Simulation summary

Within r2SCAN meta-GGA, an N vacancy with added H near the interface of Si$_{3}$N$_{4}$ on the polar faces of GaN (5.1 Å inside the a-Si$_{3}$N$_{4}$ layer, measured from interface 1 with the Ga-face (0001) of GaN) (remark: one site in one model; the passivant doesn't stay bonded at the defect; includes a wider rearrangement of the stack; its rebonding leaves an atom further out short of a bond; its depth differs with its charge; the same calculation in HSE06 missed its lab check) is found to have an ε(+2/+1) − E$_{VBM}$, GaN of 1.49 eV.

a Ga vacancy near the interface of SiO2 on the polar faces of GaN (5.9 Å into the GaN from interface 1, the Ga face, (0001), of GaN against SiO2, at a site bonded to 4 N) was studied in r2SCAN meta-GGA (remark: one site in one model; the defect moves or rebonds away from this site; the same calculation in HSE06 missed its lab check), where its ε(+2/0) − E$_{VBM}$, GaN equals 0.04 eV.